DFT results

formula	symmetry	system	functional	remark	result
a-In–Ga–Zn–O with cation ratio In:Ga:Zn = 2:1:3	-	In atom (with a share of the trapped electrons; neighbours O at 2.08, 2.21, 2.22 and 2.32 Å; nearest metal Zn at 2.71 Å; 2.45 Å from the defect) at an O vacancy holding one H (charge -1; as H on metal; the missing O was bonded to 2 In and 1 Ga; nearest metals Ga at 2.0 Å, In at 2.4 Å, In at 2.4 Å, Zn at 3.1 Å and Ga at 3.1 Å)	r2SCAN ΔSCF	not checked against measurements; a learned potential made the glass; it may ionize in a larger cell; metals trap two of the electrons, and in HSE06 such forms are almost never as stable as charge +1; includes a lasting rearrangement of the glass; without the cell's charged background, about 0.2 eV higher per unit of positive charge	ΔBE(In 3d) relative to the In mean in the defect-free film -0.28 eV
zinc-blende InP	F-43m, cubic	P_In-P_In, charge 0, atom: In with 4 P at 2.54 to 2.64 Å, 3.9 Å from the defect	PBEsol ΔSCF on r2SCAN geometries	such values missed their lab check, which had only other elements; one k-point can split like atoms by about 0.3 eV	binding-energy shift of the In 3d photoemission peak from its position in the defect-free material 0.15 eV
amorphous In-Ga-Zn oxide (In:Ga:Zn = 3:1:1)	-	In atom (neighbours O at 2.06, 2.10, 2.14, 2.24 and 2.27 Å; nearest metal Zn at 3.22 Å; 2.65 Å from the defect) at interstitial H (charge +1; as a hydroxyl; nearest metals In at 2.5 Å, Ga at 2.6 Å, In at 2.7 Å, In at 2.7 Å and In at 2.7 Å)	HSE06 ΔSCF on r2SCAN geometries	not checked against measurements; a learned potential made the glass; without the cell's charged background, about 0.2 eV higher per unit of positive charge	ΔBE(In 3d) relative to the In mean in the defect-free film 0.47 eV
amorphous In-Ga oxide (In:Ga = 1:1)	-	In atom (with a share of the trapped electrons; neighbours O at 2.09, 2.11, 2.40 and 2.40 Å; nearest metal In at 2.80 Å; 2.63 Å from the defect) at interstitial H (charge -1; as a hydroxyl; nearest metals In at 2.5 Å, In at 2.5 Å, In at 2.6 Å, In at 2.8 Å and Ga at 3.0 Å)	LAK ΔSCF on r2SCAN geometries	not checked against measurements; a learned potential made the glass; metals trap two of the electrons, and in HSE06 such forms are almost never as stable as charge +1; includes a lasting rearrangement of the glass; without the cell's charged background, about 0.2 eV higher per unit of positive charge	ΔBE(In 3d) relative to the In mean in the defect-free film -0.06 eV